## Zr<sub>4</sub>CoPd (space group P4/mcc, No. 124)
r2SCAN meta-GGA results
Bader volume averaged over Zr sites: 18.4 Å³
Bader volume averaged over Co sites: 19.3 Å³
Bader volume averaged over Pd sites: 22.4 Å³

## beta-Li3PO4 (space group Pmn21)
r2SCAN meta-GGA results
Bader volume averaged over Li sites: 3.0 Å³
Bader volume averaged over P sites: 2.8 Å³
Bader volume averaged over O sites: 16.2 Å³

## Na6MoN4 (space group P63mc)
r2SCAN meta-GGA results
Bader volume averaged over Na sites: 9.4 Å³
Bader volume averaged over Mo sites: 11.7 Å³
Bader volume averaged over N sites: 23.0 Å³

## Zr2IrCu (space group P21/m)
r2SCAN meta-GGA results
Bader volume averaged over Zr sites: 14.2 Å³
Bader volume averaged over Ir sites: 26.2 Å³
Bader volume averaged over Cu sites: 17.4 Å³